Simulation summary

We ran r2SCAN on Fe1 Ru1 V1 Zn1 (F4̄3m) and found that its colour CIELAB (L*) is 83, its colour CIELAB (a*) is -2, its colour CIELAB (b*) is 0.00 and its colour CIELAB (C*) is 2. We ran r2SCAN on Cr1 Mo1 Pt6 (P4/mmm) and found that its colour CIELAB (L*) is 83, its colour CIELAB (a*) is -2, its colour CIELAB (b*) is -2 and its colour CIELAB (C*) is 2. We ran r2SCAN on In3 Ir1 Rh1 Zr3 (P6̄) and found that its colour CIELAB (L*) is 80, its colour CIELAB (a*) is 0.00, its colour CIELAB (b*) is 5 and its colour CIELAB (C*) is 5. When Ag1 Sb2 Sr2 (C2/m) is calculated with r2SCAN+rVV10, the colour CIELAB (L*) is 72, the colour CIELAB (a*) is -2, the colour CIELAB (b*) is 2 and the colour CIELAB (C*) is 3.